{"formula": "rhombohedral lanthanum aluminate", "case": "H at an interstitial site neighboring a Hf substitutional on Al (Hᵢ–Hf_Al), charge 0, C1 symmetry, local vibrational mode: the 2nd highest of 3 found about its light atoms", "xc": "DFT (r2SCAN)", "H→D isotope shift of the defect's harmonic vibrational frequency [cm⁻¹]": -414.4, "H/D wavenumber ratio in the harmonic approximation on deuteration of the defect": 1.400}
{"formula": "cubic gallium arsenide", "case": "Si substitutional on Ga neighboring a Be substitutional on Ga (SiGa–BeGa), charge 0, Cs symmetry, local vibrational mode: the 6th highest of 6", "xc": "DFT (r2SCAN)", "harmonic vibrational frequency shift on substituting ³⁰Si for the defect's ²⁸Si [cm⁻¹]": -9.8}
{"formula": "HfO2", "sg": "Pca21", "case": "C on O's site, charge -2, at a 4-fold site of O, C1 symmetry, local vibrational mode: the only one", "xc": "DFT (r2SCAN)", "remark": "its lab check passed, but had no case like this", "Δω_harm (¹²C→¹³C at defect C) [cm⁻¹]": -27.5}
{"formula": "rutile germanium dioxide", "case": "N substitutional on O neighboring a Ga substitutional on Ge (NO–GaGe), charge +4, C1 symmetry, local vibrational mode: the highest of 2 found about its light atoms, mainly a stretch of O-N", "xc": "DFT (r2SCAN)", "remark": "its lab check passed, but had no case like this", "ν_harm(¹⁵N) − ν_harm(¹⁴N) for isotopic substitution of the defect N [cm⁻¹]": -21.9, "harmonic isotopic shift on replacing ¹⁶O with ¹⁸O at a site 1.26 Å from the defect's N [cm⁻¹]": -25.2}
{"formula": "hexagonal lanthanum oxide", "case": "Si substitutional on La neighboring an Al substitutional on La (SiLa–AlLa), charge -1, C1 symmetry, local vibrational mode: the 6th highest of 7, mainly a stretch of O-Al", "xc": "DFT (r2SCAN)", "remark": "its lab check passed, but had no case like this; the structure may be metastable in r2SCAN", "harmonic isotopic shift on replacing ¹⁶O with ¹⁸O at a site 1.82 Å from the defect's Al [cm⁻¹]": -11.9}
{"formula": "ordered Hf₀.₅Zr₀.₅O₂", "sg": "Pc", "case": "Sc substitutional on Hf neighboring a N substitutional on O (ScHf–NO), polar orthorhombic phase, Hf and Zr in alternate (001) planes, charge +3, at a 3-fold site of O, C1 symmetry, local vibrational mode: the 2nd highest of 2, an asymmetric O-N-O stretch", "xc": "DFT (r2SCAN)", "remark": "its lab check passed, but had no case like this", "ν_harm(¹⁵N) − ν_harm(¹⁴N) for isotopic substitution of the defect N [cm⁻¹]": -17.7}
{"formula": "ZB indium phosphide", "case": "N substitutional on P neighboring a Mg substitutional on In (NP–MgIn), charge -1, C3v symmetry, local vibrational mode: the 3rd highest of 4, in a phonon gap", "xc": "DFT (r2SCAN)", "remark": "its lab check passed, but had no case like this", "ν_harm(¹⁵N) − ν_harm(¹⁴N) for isotopic substitution of the defect N [cm⁻¹]": -0.4, "harmonic isotopic frequency shift on replacing ²⁴Mg with ²⁶Mg at the defect's Mg site [cm⁻¹]": -4.0}
{"formula": "antiferrodistortive strontium titanate", "case": "H at an interstitial site neighboring a Na substitutional on Sr (Hᵢ–Na_Sr), charge 0, C1 but nearly Cs symmetry, local vibrational mode: the only one, mainly a stretch of O-H", "xc": "DFT (r2SCAN)", "remark": "the perfect host has unstable modes in r2SCAN", "H→D isotope shift of the defect's harmonic vibrational frequency [cm⁻¹]": -1021.5, "H/D wavenumber ratio in the harmonic approximation on deuteration of the defect": 1.375, "harmonic isotopic shift on replacing ¹⁶O with ¹⁸O at a site 0.96 Å from the defect's H [cm⁻¹]": -11.8}
{"formula": "zinc-blende ZnSe", "sg": "F-43m", "case": "Cl on Se's site next to In on Zn's site, charge 0, Cs symmetry, local vibrational mode: the only one", "xc": "DFT (r2SCAN)", "remark": "the structure may be metastable in r2SCAN", "harmonic LVM isotope shift, ³⁷Cl substituted for ³⁵Cl at the defect's Cl [cm⁻¹]": -4.6}
{"formula": "wurtzite GaN", "sg": "P63mc", "case": "Mn on Ga's site next to interstitial N, charge -1, Cs symmetry, local vibrational mode: the highest of 3, mainly a stretch of N-N", "xc": "DFT (r2SCAN)", "ν_harm(¹⁵N) − ν_harm(¹⁴N) for isotopic substitution of the defect N [cm⁻¹]": -17.7, "change in harmonic vibrational wavenumber when one ¹⁴N lying 1.43 Å from the defect's nitrogen is replaced by ¹⁵N [cm⁻¹]": -17.9}
{"formula": "2H-aluminum nitride", "case": "H at an interstitial site neighboring a Ca substitutional on Al (Hᵢ–Ca_Al), charge 0, Cs symmetry, local vibrational mode: the highest of 3, mainly a stretch of N-H", "xc": "DFT (r2SCAN)", "H→D isotope shift of the defect's harmonic vibrational frequency [cm⁻¹]": -912.7, "H/D wavenumber ratio in the harmonic approximation on deuteration of the defect": 1.371, "change in harmonic vibrational frequency upon ¹⁵N labeling of one ¹⁴N located 1.02 Å from the H of the defect [cm⁻¹]": -6.9}
{"formula": "hafnium silicate", "sg": "I4₁/amd", "case": "antisite Si on the Hf sublattice neighboring antisite Si on the Hf sublattice (SiHf–SiHf), charge +2, C1 symmetry, local vibrational mode: the 3rd highest of 4 found about its light atoms, in a phonon gap", "xc": "DFT (r2SCAN)", "remark": "its lab check passed, but had no case like this; further local modes may be missing", "vibrational isotope shift Δν in the harmonic approximation with both Si atoms of the complex changed from ²⁸Si to ³⁰Si [cm⁻¹]": -5.4}